DFT results

PBEsol run on Si: silicon with 1 C and 2 N added, and 1 Si removed, structure b2246a finished: energy relative to the initial configuration = -3.51 eV